Pb2ZnTe3 (R3m) was studied in r2SCAN with spin-orbit coupling, where its linear spin-splitting coefficient at the valence band maximum (r2SCAN) equals 2.66 eV Å and its r2SCAN VBM valley splitting equals 0.000 meV.